First-principles data

formula, symmetry, functional, shear modulus μ [GPa], tensile modulus [GPa]
wollastonite (CaSiO3), P-1, DFT (r2SCAN), 51, 131